Simulation summary

Task: estimate the PET-MAD-S 1.6 (machine-learned potential) result for a neutral C vacancy in Sn3C2Ge [I-4m2] (30-atom cell, from the pure elements).
Answer: defect formation energy -0.95 eV

Task: estimate the r²SCAN result for tin on the indium site in In₂Al₂S₅O [C2] (dopant: Sn, 12.5%) (remark: doubtful: the moment doesn't fit the electron count, so bands are partly filled on this k-mesh).
Answer: total spin moment ms of the cell 0.889 μB and largest atomic spin magnetic moment 0.151 μB

Q: What does WC give for InGaAlP3 [P3m1] (remark: doubtful: it includes the strain energy of another functional's geometry)?
A: The enthalpy of formation is -0.38 eV/atom.

Q: What does r²SCAN give for Ga substituting for C (site 2 of 4) in SnGe7C4 [Cm] (8.33% Ga)?
A: The electronic DOS in a window of about ±0.4 eV centered on the Fermi energy is 0.087 states/eV per atom.